DFT results

HCdOF (Pmn2_1, orthorhombic), (100)-oriented surface, 12.1 Å film
functional: HSE06 hybrid DFT
geometric slab thickness excluding atomic radii: 10.83 Å
shortest interatomic distance: 0.970 Å

BaMgBiH (P4/nmm, tetragonal), (100)-oriented surface, 9.4 Å film
functional: HSE06 hybrid DFT
geometric slab thickness excluding atomic radii: 7.209 Å
shortest interatomic distance: 2.496 Å

CaHOF (Pmn2_1, orthorhombic), (010)-oriented surface, 11.1 Å film
functional: HSE06 hybrid DFT
geometric slab thickness excluding atomic radii: 9.829 Å
shortest interatomic distance: 0.967 Å

Na2PdH6 (Fm-3m), (111) surface, 8.3 Å film
functional: HSE06 hybrid DFT
geometric slab thickness excluding atomic radii: 6.143 Å
shortest interatomic distance: 1.615 Å